| crystal | symmetry | case | functional | remark | result |
|---|---|---|---|---|---|
| Ru | Fm-3m, #225 | B interstitial at the (111) coherent twin boundary | PBEsol on r2SCAN geometries | not checked against measurements | E_seg at the most favorable fault site, negative for attraction to the fault 0.814 eV; minimum segregation energy among sites near the fault, negative if attractive 0.023 eV |
| H-terminated Si(100)-(2×1), one H per dimer atom | - | etch step H2O2(g) → H2O (near the surface, with no covalent bond to it) + O (on the site's own Ge and its neighbour Si), with the surface's Ge-Si (the named bond) parted (the first reaction of H2O2 near the Ge-Si dimer bond of (*Si)2(*SiH)GeH; Ge in place of the reacting Si atom), 1.18 nm² cell | ωB97M-V//r2SCAN+rVV10 with a CCSD(T) cluster correction | not checked against measurements | ΔE_ads before reaction (negative if bound) -0.23 eV; ΔE_rxn (separated reactants → product) -4.77 eV |
| quartz (SiO₂) | P3₂21, #154 | complex formed by Mg incorporated on the Si sublattice and N incorporated on the O sublattice (Mg(Si)–N(O)), charge +1, spin 1, about C1 symmetry, nucleus: N with 1 O at 1.25 Å and 1 Si at 1.93 Å, part of the defect and with the most spin | HSE06 | - | isotropic part of the nitrogen-14 hyperfine tensor 48.7 MHz; b(¹⁴N) in A∥ = a + 2b -19.5 MHz; ¹⁴N nuclear quadrupole coupling constant 2.84 MHz; η_EFG 0.55; local spin population from Voronoi analysis 1.375 electrons; s-projected spin magnetization within the atom's PAW sphere 0.051 electrons |
| baddeleyite-type HfO₂ | - | Fe incorporated on the Hf sublattice (Fe(Hf)), charge +1, spin 5/2, about C1 symmetry, nucleus: O with 1 Fe at 2.21 Å and 2 Hf at 2.21 to 2.25 Å, 2.21 Å from the atom with the most spin | r2SCAN on HSE06 geometries | in a test radical the isotropic part was over 25% off the all-electron value | ¹⁷O isotropic hyperfine coupling constant -29.4 MHz; uniaxial hyperfine constant b of the oxygen-17 nucleus (A∥ = a + 2b) -22.0 MHz |
| an O vacancy in amorphous InGaZnO4 of low density (5.53 g/cm³) | - | - | HSE06 | a learned potential made the glass; not checked against measurements | std. dev. over samples of the long-range hopping barrier from the deepest site, charge +2 0.19 eV |
| aqueous-phase [Pb(NO₃)(OH)(H₂O)₂] | - | roughly square pyramidal, singlet, ligand bound by 2 O; ligand, in any protonation state: nitrate | B3LYP-D4/C-PCM with no outer waters | - | highest normal-mode frequency (harmonic) 3830 1/cm |
| wet-etch step in which HBr in water breaks the Sn-O bond of the SnO₂ cluster model Sn(OH)₃-OSn(OH)₃ | - | 3 further explicit waters, etchant at 1 mol/L, its parts already together, a path on which the metal first binds the new group | ωB97M-V/SMD//B3LYP-D4 | this method missed its lab check; the metal has fewer neighbors than in many solids, so may react far more easily than its film; the metal may hold too few waters; ωB97M-V's barriers on metals are below measured ones; forms with a further bridge, which can be much lower, were left out | gas-phase electronic contribution to the activation free energy at 25 °C 47.8 kJ mol⁻¹; implicit solvation term in ΔG‡ (25 °C) -5.4 kJ mol⁻¹; vibrational zero-point term in the activation Gibbs energy at T = 25 °C 2.2 kJ mol⁻¹; ΔH_therm contribution to ΔG‡(25 °C) -3.1 kJ mol⁻¹; entropic barrier −TΔS‡ at 25 °C 7.5 kJ mol⁻¹ |
| gaseous GeHF2⁺ | - | singlet, cation of: difluorogermyl radical | ωB97X-D3(BJ) | - | Ge Hirshfeld charge 1.07 e; H Hirshfeld charge 0.12 e; net charge on each F atom from Hirshfeld population analysis -0.10 e |
| gaseous MgCp(NCO) | - | name: (cyclopentadienyl)(isocyanato)magnesium | ωB97M-V//ωB97X-D3(BJ) | - | cation relaxation energy (E_relaxed − E_neutral geometry) -0.37 eV |
| solid La(C11H17)3 (C11H17 has SMILES CCc1c(C)c(C)[c-](C)c1C) | - | molecular crystal, space group P-1, 2 formula units per primitive cell | r2SCAN+rVV10//rev-vdW-DF2 | the same calculation in rev-vdW-DF2 missed its lab check on differences between like compounds | electronic sublimation energy (no vibrational corrections) 182.6 kJ mol⁻¹; sublimation enthalpy at 298 K from the static energy with a −2RT correction 177.7 kJ mol⁻¹ |
| oxidation by aqueous H₂O₂ of the Si–Si bond in silicon modeled as a SiH₂(OH)–SiH₂SiH₃ cluster | - | 3 further explicit waters, etchant at 1 mol/L, multistep oxidation | ωB97M-V/SMD//B3LYP-D4 | this method missed its lab check | electronic energy ΔE of the prereaction complex referenced to the free reactants -35.4 kJ mol⁻¹; electronic energy of the first transition structure (Si–O formation accompanied by H transfer) measured from the reactants at infinite separation 16.8 kJ mol⁻¹; electronic energy of the adduct intermediate relative to the separated reactants 11.6 kJ mol⁻¹; electronic energy of the second transition state relative to the separated reactants (Si-O forms, Si-Si breaks, O-O breaks and H transfer) 46.0 kJ/mol; electronic energy ΔE of the product complex referenced to the free reactants -568.1 kJ mol⁻¹ |
| aqueous Ge-Si scission with HF₂⁻ as the etching species (Ge(GeH₃)(SiH₃)(OH)-SiH₃ cluster for SiGe) | - | 3 further explicit waters, etchant at 1 mol/L, direct path with no adduct | ωB97M-V/SMD//B3LYP-D4 | this method missed its lab check; rough, as its top isn't a saddle; ωB97M-V's barriers for Ge and SiGe are far above those from measured etch rates | gas-phase electronic contribution to the activation free energy at 25 °C 5.2 kJ mol⁻¹; implicit solvation term in ΔG‡ (25 °C) 73.4 kJ mol⁻¹; vibrational zero-point term in the activation Gibbs energy at T = 25 °C 6.0 kJ mol⁻¹; ΔH_therm contribution to ΔG‡(25 °C) -1.6 kJ mol⁻¹; entropic barrier −TΔS‡ at 25 °C 59.7 kJ mol⁻¹ |
| a-Al₂O₃ (7.2 OH/nm²) | - | reaction Mo(CO)6 → Mo(CO)5* + CO at a full inhibitor layer of methanethiol (bound by MeSH + OH* → CH3S* + H2O; 4.5 per nm²), less one molecule per cell,, 1.11 nm² cell | rev-vdW-DF2//r2SCAN+rVV10 | not checked against measurements; one patch of a glass that a learned potential made; the slab has a lower form | ΔEr for non-interacting reactants going to non-interacting products 0.94 eV |
| reaction 3 Ir(CH2CHCH2)(CO)3(g) + 5 SiH3CH3(g) → Ir3Si5(s) + 3 CH3CHCH2(g) + 5/2 C2H4(g) + 9 CO(g) + 17/2 H2(g) | - | - | CCSD(T) with measured sublimation enthalpies and rev-vdW-DF2's formation energy of the solid | - | reaction enthalpy at 298 K 0.33 eV |
| amorphous In-Ga-Zn oxide (In:Ga:Zn = 1:1:4) | - | In atom (bonded to 5 O; 3.86 Å from the defect) at interstitial H (charge +1; as a hydroxyl; nearest metals Zn at 2.3 Å, Ga at 2.4 Å, Ga at 2.7 Å, Zn at 2.8 Å and Zn at 3.2 Å) | r2SCAN | not checked against measurements; a learned potential made the glass; includes a lasting rearrangement of the glass; without the cell's charged background, about 0.2 eV higher per unit of positive charge; with the core hole its sign may differ | initial-state In 1s core-level binding energy shift relative to the In average in the defect-free film 0.16 eV; initial-state indium 1s core-electron binding energy minus that of the same atom without the defect 0.02 eV |
| Mo | Im-3m, #229 | atomic Cl adsorbate on the (110)-oriented surface, unreconstructed, with the step along [1-11], on the vicinal (5 4 -1) surface with terraces 11.5 Å wide, one Cl per 8.1 Å of step, with Cl at the step, bonded to 2 Mo of the terrace and 1 Mo of the step's foot | PBEsol | - | z − z(unrelaxed step edge) -0.35 Å; signed horizontal distance from the ideal, unrelaxed step edge (downhill positive) 3.19 Å; shortest Cl-Mo interatomic distance 2.43 Å |
| short-circuited TiN(111)/Zn₀.₆₇Mg₀.₃₃O(0001)/TiN(111) capacitor with a wurtzite film and N-terminated electrodes | - | 8 cation planes thick, ordered alloy with zigzag chains of the rarer cation, rock-salt TiN strained to fit the film, abrupt single-domain model | r2SCAN+rVV10 | not checked against measurements; the electrode is strained by up to 6.1%; an electrode reconstructed | out-of-plane strain at the film centre with respect to bulk constrained to the same in-plane lattice 0.3 % |
| aqueous-phase [Mn(NH₃)₄(H₂O)₂]3+ | - | octahedral, quintet | ωB97M-V/SMD//B3LYP-D4 with no outer waters | - | HOMO energy -11.078 eV; LUMO level (possibly a diffuse orbital) -1.785 eV; Gibbs energy of solvation in a continuum solvent -1847.3 kJ mol⁻¹; electric dipole moment μ (centre-of-mass origin) 1.39 D |
| the aqueous cleavage of the Si-H bond of Si(SiH3)(PH2)(OH)-H (a cluster model of silicon with phosphorus) by HF2⁻ | - | 3 further explicit waters, etchant at 1 mol/L, associative path | ωB97M-V/SMD//B3LYP-D4 | this method missed its lab check; the change with temperature is unreliable | largest free energy barrier at 80 °C measured from the reactants or any preceding minimum 67.1 kJ mol⁻¹; lg(k/s⁻¹) per bond from Eyring theory at 80 °C and c(etchant) = 1 mol/L 2.9 |
| one Cr atom on a free-standing 1H-WSe₂ sheet with an O impurity on one Se site of the upper surface | - | where it lands from below | r2SCAN+rVV10 | this method missed its lab check | z − z_mid, with z_mid the mid-plane of the sheet -3.48 Å |
| a free-standing (-111) film of 6 cation layers cut from monoclinic (P21/c) HfO2 | - | bare, doped with 1 Zr for Hf per 44 Å² cell, dopants in the outermost cation layer | r2SCAN+rVV10 | not checked against measurements; the k-mesh can miss a band edge | ionization potential (IP) at the face nearest the dopants 6.80 eV; E_vac − E_VBM at the far surface 6.85 eV; electron affinity (EA) at the face closest to the dopants 2.61 eV; electron affinity Eea of the film face away from the dopants 2.66 eV; calculated energy gap (counting any surface states) 4.19 eV |
| β-Si₃N₄(0001) bearing 6.0 NH₂ groups and 6.0 NH groups per nm² | - | reaction N-H* + SiH2(NEt2)2 → N-SiH2(NEt2)* + HNEt2 (first ligand exchange), 1.50 nm² cell | r2SCAN+rVV10 | - | QTAIM (Bader) charge of the reacting H atom at the transition state 0.47 e; QTAIM (Bader) charge of the reacting Si atom at the transition state 3.00 e |
| amorphous In₃GaZn₂O₈ with an amorphous Al₂O₃ overlayer | - | O atom (bonded to 1 H at 0.98 Å, 1 Zn at 1.95 Å and 1 In at 2.16 Å; bonded to the added H; 4.1 Å into the amorphous In3GaZn2O8 from the interface) at an O vacancy with added 2 H (charge +2; 6.0 Å into the amorphous In3GaZn2O8 from the interface) in a stack | PBEsol ΔSCF on HSE06 geometries | atoms' shifts narrowly missed their lab check; one small model of the interface; includes a wider rearrangement of the stack; the passivant doesn't stay bonded at the defect | O 1s chemical shift from the average binding energy in the bulk-like region of the amorphous In₃GaZn₂O₈ in the absence of the defect 1.69 eV; O 1s initial-state shift with respect to the average binding energy in the interior of the amorphous In₃GaZn₂O₈ without the defect 1.05 eV; O 1s binding energy shift arising from final-state effects, relative to the average line inside the amorphous In₃GaZn₂O₈ in the absence of the defect 0.64 eV |
| SiO₂ film on the Si(001) substrate in model 3 | - | O atom (bonded to 2 Si at 1.61 to 1.68 Å with an angle of 131°; 3.1 Å from the defect's centre; 1.5 Å into the amorphous SiO2 from the interface) at a Si dangling bond (backed by three Si, a centre of the Pb family) (charge -1; 0.7 Å into the Si from the interface) in a stack | r2SCAN ΔSCF on HSE06 geometries | atoms' shifts narrowly missed their lab check; one small model of the interface | O 1s chemical shift relative to the same atom in the absence of the defect -0.69 eV |